First-principles data

Calculations on a Zn atom (bonded to 3 O at 1.84 to 1.99 Å) in low-density a-InGaZnO4 (ρ = 4.75 g/cm³) (defect-free, quenched sample 6) with DFT-r2SCAN (remark: such values missed their lab check; a learned potential made the glass) yield a zinc-67 quadrupolar coupling C_Q of 50.7 MHz and an asymmetry parameter η of the electric field gradient tensor of 0.60.